Calculated properties

Task: estimate the r²SCAN result for 2H-LiNbS<sub>2</sub>.
Answer: Pugh ratio (K/G) 1.41, speed of sound (longitudinal) 6.27 km/s, S-wave velocity V<sub>S</sub> 3.79 km/s, mean sound velocity v<sub>m</sub> 4.19 km/s, Debye temperature θ<sub>D</sub> 496 K and minimal lattice thermal conductivity (k<sub>min</sub>) 1.2 W/(m K)